Computed values

magnesium silicon nitride [R3m], -1.5% biaxial strain in the (0001) plane by PBE (remark: doubtful) => directionally averaged hole effective mass (harmonic mean) 0.864 m0
Hf2Zr3O10 [C2/m] by PBEsol (remark: doubtful) => directionally averaged hole effective mass (harmonic mean) 0.703 m0